First-principles data

At the DFT-PBEsol level, Al8Mo3 (space group C2/m) (remark: it has a gap in HSE06, so may be no metal) shows a lattice parameter a of 9.1635 Å, a b lattice parameter of 3.6245 Å and a unit cell dimension c of 10.0059 Å.
At the DFT-r2SCAN level, an O atom (bonded to 4 In; 3.18 Å from the defect) at an O vacancy (charge +2; the missing O was bonded to 4 In; nearest metals In at 2.3 Å, In at 2.3 Å, In at 2.5 Å, In at 3.0 Å and In at 3.2 Å) in amorphous In-Ga-O with In:Ga = 3:1 (remark: such values missed their lab check; a learned potential made the glass; includes a lasting rearrangement of the glass) shows a NQCC C_Q for ¹⁷O of 4.11 MHz and a quadrupolar asymmetry of 0.40.
According to transition-state theory on HSE06-D3(BJ)//r²SCAN+rVV10 with a ωB97M-V cluster correction, the etch step (*Ge)(*GeH)2GeH + HBr(g) → (*Ge)(*GeH)GeHBr + *GeH2 (HBr breaking the Ge-Ge chain bond) on Ge(110):H (1 H per top Ge) (simulation cell of 1.36 nm²) (remark: r2SCAN+rVV10 missed its lab check on barriers) has a log10 of the elementary-step rate per free surface site in s⁻¹ from the gas at p = 1 Torr and T = 25 °C of -26.4, a log10 of the elementary-step rate per free surface site in s⁻¹ from the gas at p = 1 Torr and T = 250 °C of -13.6, a log10 of the elementary-step rate per free surface site in s⁻¹ from the gas at p = 1 Torr and T = 600 °C of -6.7, a log10 of the rate constant in s⁻¹ for passage from the adsorbed state through the TS at 25 °C of -19.4 and a log10 of the rate constant in s⁻¹ for passage from the adsorbed state through the TS at 250 °C of -5.7.
According to DLPNO-CCSD(T)/CBS//B3LYP-D4 plus ωB97M-V/SMD solvation, Si–Si bond cleavage in the silicon cluster model SiH2(SiH3)-SiH3 by aqueous HO2⁻ with the O–O bond left intact (associative attack at 1 molar etchant, with 3 more water molecules included explicitly) (remark: this method missed its lab check; the change with temperature is unreliable; rough, as its top isn't a saddle) has a common logarithm of the transition-state theory (TST) rate per bond per second in 1 molar etchant at 80 °C of 0.8.
At the B2GP-PLYP-D3(BJ)//ωB97X-D3(BJ) level, the gas-phase DEA reaction SiH2(PH3) + e⁻ → SiH(PH3) + H⁻ (remark: not checked against measurements) shows a thermodynamic energy threshold E_thr at 0 K of 2.61 eV.
According to DFT-r2SCAN, the Σ3 (441)/(225)[1-10] asymmetric tilt grain boundary in bcc Ta (remark: not checked against measurements) has an energy per unit area to cleave the defect-free crystal along the boundary planes of 5.69 J/m².
At the DFT (LDA) level, SrTiO3 in the perovskite structure with 1 H_i and 1 Ti-site In per 8 f.u. (lowest-energy config. found, stress = 0, SG P1, pseudocubic a ≤ b ≤ c) (remark: the same calculation in PBEsol on the r2SCAN+rVV10 structure missed its lab check) shows an ε_∞ along a of 5.78, a high-frequency dielectric constant along b of 5.51 and an electronic (ion-clamped) permittivity along c of 5.58.
According to DFT-HSE06, the (N_O + H_i) complex in sinoite (Si2N2O) (charge +1, spin 1/2, about Cs symmetry, nucleus: Si with 1 O at 1.62 Å and 3 N at 1.72 to 1.73 Å, 3.84 Å from the atom with the most spin, mean of 2 alike) (remark: the isotropic part lacks core polarization) has a ²⁹Si A-tensor principal component of least magnitude of 1.67 MHz, a ²⁹Si hyperfine parameter A_2 (principal values ordered by magnitude) of 2.40 MHz and a ²⁹Si HF tensor principal value A_ii (largest in magnitude) of 2.42 MHz.
According to harmonic transition-state theory on optB88-vdW//rev-vdW-DF2, the elementary step CH2NCH* + * → CHNCH* + H* on Ir(111) (remark: the same calculation in rev-vdW-DF2 missed its lab check on barriers) has a log₁₀ of the forward rate constant k_f (s⁻¹) at 200 °C of 5.5, a log₁₀ of the forward rate constant k_f (s⁻¹) at 300 °C of 6.8, a log₁₀ of the forward rate constant k_f (s⁻¹) at 400 °C of 7.8 and a log10 k_b (s⁻¹ per site, unit coverages) at 300 °C of 8.0.
At the DFT-r2SCAN level, a Zn atom (with a share of the trapped electrons; neighbours O at 1.91, 2.00 and 2.36 Å; nearest metal Zn at 2.50 Å; 1.67 Å from the defect) at an O vacancy holding one H (charge -1; as H on metal; the missing O was bonded to 1 In, 1 Ga and 2 Zn; nearest metals Zn at 1.7 Å, Zn at 1.8 Å, Ga at 1.8 Å, In at 2.6 Å and Zn at 3.3 Å) in melt-quenched amorphous InGaZnO4 (quench rate 270 K/ps) (remark: a learned potential made the glass; it may ionize in a larger cell; metals trap two of the electrons, and in HSE06 such forms are almost never as stable as charge +1) shows a gain ΔN_s in sphere-integrated s-state occupation, referenced to the same atom in the defect-free system of 0.10.
At the DFT-r2SCAN level, an In atom (bonded to 5 O; to 6 O without the defect; 3.52 Å from the defect) at an O vacancy holding one H (charge +1; as H on metal; the missing O was bonded to 1 In and 2 Ga; nearest metals In at 1.9 Å, Ga at 2.4 Å, Ga at 2.7 Å, Zn at 3.2 Å and Zn at 3.3 Å) in amorphous 2:1:1 indium-gallium-zinc oxide (remark: not checked against measurements; a learned potential made the glass; without the cell's charged background, about 0.2 eV higher per unit of positive charge; with the core hole its sign may differ) shows an initial-state In 1s core-level binding energy shift relative to the In average in the defect-free film of 0.02 eV and a defect-induced initial-state shift in the In 1s binding energy of the same atom of 0.06 eV.
According to DFT-PBEsol, polar orthorhombic (Pca21) Hf0.5Zr0.5O2 with Gd on 6.25% of the cation sites and compensating vacancies on 1.56% of the O sites ((111) film at +3% biaxial strain, one quasi-random Hf15Zr15Gd2O63 cell, uniform polarization reversal through the tetragonal structure) (remark: the same calculation in r2SCAN+rVV10 missed its lab check; real films switch at far lower fields) has an E_c,int from the path's maximum slope, forward direction of 13.3 MV/cm and an intrinsic E_c from the steepest slope of the path (backward) of 2.6 MV/cm.
At the transition-state theory on rev-vdW-DF2//r²SCAN+rVV10 level, the reaction [C4H9O3P]H* + HfCp(NMe2)3 → [C4H9O3P]Hf(C5H5)(NMe2)2* + HNMe2 (HfCp(NMe2)3 = (cyclopentadienyl)tris(dimethylamido)hafnium) at a full inhibitor layer of butylphosphonic acid (bound by BuPO3H2 + OH* → PC4H10O3* + H2O; 3.3 per nm²), less one molecule per cell, on a-HfO2 with an OH site density of 6.7 sites/nm² (in-plane cell area 1.19 nm², pressure of the gas 10 Pa) (remark: not checked against measurements; from a constrained structure, not a true saddle; one patch of a glass that a learned potential made; with estimated vibrations) shows a log10(r_net / s⁻¹) per site at 150 °C, competing reactions neglected of -0.6, a log10(r_net / s⁻¹) per site at 250 °C, competing reactions neglected of -1.8 and a log10(r_net / s⁻¹) per site at 350 °C, competing reactions neglected of -2.7.
At the DFT (LDA) level, Mg-Hf co-doped wurtzite GaN with 8.33% Mg and 8.33% Hf on the cation sites (stress-free, Ga40Mg4Hf4N48 SQS supercell, one configuration) (remark: not checked against measurements) shows a static relative permittivity ε_r normal to c at constant strain of 10.11 and a static dielectric tensor component ε_33 at fixed strain of 12.22.
At the LDA on r²SCAN+rVV10 geometries level, a freestanding (210)-oriented brookite (Pbca) TiO2 film 2 cation layers thick (bare slab, Miller indices for a 9.2 × 5.4 × 5.1 Å cell) (remark: not checked against measurements; these methods wrongly put other TiO2 phases below rutile) shows an excess energy over the rutile-type (P42/mnm) bulk crystal of 459.7 meV per cation and a bulk energy of the corresponding polymorph with respect to rutile (P42/mnm) of -31.7 meV per cation.
At the r²SCAN+rVV10//rev-vdW-DF2 level, SiH2* → SiH* + H* on Si-terminated HfSi(210) (b < c < a) (remark: not checked against measurements) shows a ΔE_rxn (species adsorbed separately) of 0.37 eV.
According to HSE06 ΔSCF on r²SCAN+rVV10 geometries, an O atom (in C4H10O3P; bonded to P, and to Si of the surface) of reacted BuPO3H2 (split into C4H10O3P (on Si) and H (on O)) on dried a-SiO2 with strained, exposed Si atoms and 1.4 free OH groups per nm² (areal coverage of 0.69 per square nanometer) (remark: its lab check passed, but had no case like this; one small patch, and a learned potential made the glass; the surface is metastable, as it has a lower form; other products may be lower) has a BE(O 1s) relative to E_vac of the surface prior to adsorption (single-line experimental calibration) of 538.86 eV and a binding energy offset of the oxygen 1s photoemission peak from the substrate's own peak of 0.70 eV.
At the optB88-vdW//rev-vdW-DF2 level, bond scission in cyclo[C(CH(CH3)2)CH2CH2CH(CH3)CHCH]* that forms cyclo[C(CH(CH3)2)CH2CH2C(CH3)CHCH]* and an adatom of H on Ru(10-15) (remark: the same calculation in rev-vdW-DF2 missed its lab check) shows an activation barrier relative to the adsorbed reactant of 0.32 eV.
At the ωB97M-V//ωB97X-D3(BJ) level, the gas-phase dissociative ionization e⁻ + HCHO → HCO + H⁺ + 2 e⁻ (remark: not checked against measurements) shows a thermodynamic energy threshold E_thr at 0 K of 17.16 eV.
According to LAK on r²SCAN geometries, an In atom (neighbours O at 2.07, 2.07, 2.16, 2.19 and 2.37 Å; nearest metal In at 3.31 Å; 2.62 Å from the defect) at an O vacancy (charge +1; the missing O was bonded to 4 In; nearest metals In at 2.1 Å, In at 2.2 Å, In at 2.6 Å, In at 2.6 Å and In at 3.7 Å) in amorphous 3:1:1 indium-gallium-zinc oxide (remark: not checked against measurements; a learned potential made the glass; it may ionize in a larger cell; the isotropic part lacks core polarization; this form is never the stable one in HSE06) has an isotropic part of the ¹¹⁵In hyperfine tensor of 103 MHz, a smallest-magnitude principal value of the ¹¹⁵In hyperfine tensor of 100 MHz, a principal value of A(¹¹⁵In) with the second-largest magnitude of 102 MHz and an A_max(¹¹⁵In) (hyperfine principal value of largest magnitude) of 107 MHz.
According to rev-vdW-DF2, Nb in place of one Ru atom 4.3 Å below the Al-terminated RuAl(100) surface has a height of Nb relative to the top atomic plane of the clean surface of -4.36 Å, an off-site displacement of Nb of 0.06 Å, a minimum Nb–Ru interatomic distance of 2.71 Å, a minimum Nb–Al interatomic distance of 2.72 Å, a Bader effective charge of Nb of 0.60 e and a maximum relaxation distance of any host atom of 0.21 Å.
According to scalar-relativistic PBE0, an isolated neutral Ni–Rh atom pair (zero of energy at infinitely separated atoms, lowest electronic state obtained) (remark: not checked against measurements) has a pair interaction energy at an interatomic distance of 1.3 Å of 25.61 eV, a pair interaction energy at an interatomic distance of 1.4 Å of 14.89 eV, a pair interaction energy at an interatomic distance of 1.5 Å of 8.076 eV, a pair interaction energy at an interatomic distance of 1.6 Å of 3.799 eV, a pair interaction energy at an interatomic distance of 1.8 Å of -0.222 eV and a pair interaction energy at an interatomic distance of 2 Å of -1.435 eV.
According to BEEF-vdW on rev-vdW-DF2 geometries, an ordered monolayer of the silanetriol C11H26O3Si (O-H* + R-Si(OH)3 → O-Si(OH)2R* + H2O, R = undecyl) on β-Si3N4(0001) with OH at 6.0 × 10¹⁴ cm⁻² and NH at 6.0 × 10¹⁴ cm⁻² (molecules packed at 2 per nm², 1 to a cell) (remark: this kind of calculation missed its lab check; such changes were mostly too negative; the silanes aren't cross-linked) has a change in work function after coating, taken as the vacuum-level step with band bending neglected of -0.25 eV.
According to DFT-PBEsol, Nd-doped, O-deficient tetragonal Hf0.5Zr0.5O2 (P42/nmc) with Nd on 12.5% of cation sites and compensating vacancies on 3.12% of O sites (stress-free, Hf14Zr14Nd4O62 SQS supercell, one configuration) (remark: the same calculation in r2SCAN+rVV10 missed its lab check; the tetragonal cell is distorted, and is tetragonal only on average) has a ⟨ε^S⟩, static relative permittivity of 38.4, a minimum principal value of the static relative permittivity tensor at fixed strain of 27.2, an intermediate principal static dielectric constant at constant strain of 38.6 and a maximum principal value of the clamped static dielectric tensor (constant strain) of 49.4.